First-principles data

Hg4SSe2Te (space group Pmm2)
functional: Stillinger-Weber (force field)
isotropic shear modulus μ (Hill approximation): 17.50 GPa
VRH-averaged elastic modulus E: 47.14 GPa
Poisson's ratio (Voigt–Reuss–Hill average): 0.347
longitudinal wave speed c_L in a polycrystal: 3.030 km/s
transverse elastic wave velocity in the polycrystal: 1.468 km/s
elastic Debye temperature θ_D: 160.6 K

Sn2PbSi (space group I-42d)
functional: PET-OMat-S (machine-learned potential)
isotropic shear modulus μ (Hill approximation): 21.64 GPa
VRH-averaged elastic modulus E: 54.51 GPa
C11: 58.49 GPa
C12: 28.40 GPa
C13: 27.49 GPa
C33: 56.65 GPa

Zr3Se2SH3Cl3 (space group Cm)
functional: r2SCAN
remark: doubtful: it includes the strain energy of another functional's geometry
ΔH_f: -1.49 eV atom⁻¹

Pd5ZnAs (space group P4/mmm)
functional: PET-OMat-S (machine-learned potential)
volume per atom: 15.8 Å³ per atom

C (space group Fd-3m), -1.2% uniaxial strain along [111]
functional: DD-r2SCANH
calculated E_gap: 5.61 eV
measured: unstrained C (diamond, Fd-3m): band gap 5.4 eV (298 K)

Ti2MoSi2 (space group C2/m)
functional: PET-MAD-S 1.6 (machine-learned potential)
remark: doubtful: it relaxed to a cell whose proportions differ from the given one's by over 8%
lowest zone-center optical phonon frequency (negative if imaginary): 129.2 cm⁻¹

CaPd3B (space group P4mm), +4.5% shear strain between [001] and [110]
functional: mBEEF
DOS near E_F (about ±0.2 eV): 0.386 states/eV per atom
E_strained − E_unstrained: 1.430 meV per atom
τ: 0.636 GPa

YAgS2 (space group P-421m)
functional: r2SCAN
remark: without LO-TO splitting
maximum zone-center phonon frequency (no LO-TO splitting): 323 cm⁻¹

rutile GeO2 (space group P42/mnm), +5.4% shear strain between [001] and [100]
functional: AM05
lowest zone-center optical phonon frequency (negative if imaginary): 99.38 cm⁻¹

Mo2W2Se7S (space group Cm), -1.5% uniaxial strain along [001]
functional: vdW-DF2
calculated E_gap: 0.72 eV

Au2AlGaS4 (space group I-4)
functional: PBEsol
remark: without LO-TO splitting
maximum zone-center phonon frequency (no LO-TO splitting): 420 cm⁻¹

CsLiHgTe2 (space group Cmme)
functional: PBEsol
volume per atom: 34.9 Å³ per atom